At the r²SCAN level, Co$_{2}$GaPr (P2/m, #10) shows a resistivity–mean free path product along the worst axis of 29.0 ×10⁻¹⁶ Ω m² and a current spin polarisation P of 36 %. At the HSE06 level, C8H24AsInSi2 (P-1) shows a calculated band gap E$_{g}$ of 4.76 eV. According to r²SCAN, AgIn$_{6}$Sr$_{2}$ (P-3m1, #164) has an elastic tensor component C$_{11}$ of 64.1 GPa, an elastic tensor component C$_{12}$ of 31.9 GPa, an elastic tensor component C$_{13}$ of 36.1 GPa, an elastic tensor component C$_{33}$ of 63.7 GPa, an elastic tensor component C$_{44}$ of 19.2 GPa and an elastic tensor component C$_{14}$ of -0.7 GPa. According to r2SCAN+U, Mo$_{2}$O$_{13}$P$_{3}$ (P-1, #2) has a calculated band gap E$_{g}$ of 0.79 eV. At the r2SCAN+U level, K$_{3}$Mo$_{2}$NpO$_{10}$ (P-1, #2) shows an absolute value of the spin moment μ$_{S}$ at the Np site (SOC included) of 1.46 μB. According to r²SCAN, SrHfRh (P4/nmm) has an average atomic basin volume of strontium from Bader analysis of 24.5 Å3, an average atomic basin volume of hafnium from Bader analysis of 17.3 Å3 and an average atomic basin volume of rhodium from Bader analysis of 40.8 Å3. At the r2SCAN+rVV10 level, Ba$_{2}$Bi$_{4}$Li$_{3}$Mg (P-4m2, #115) shows a heat of formation of -0.86 eV per atom. According to HSE06, CaHfN$_{4}$Y$_{2}$ (P2/m, #10) has a calculated band gap E$_{g}$ of 0.49 eV.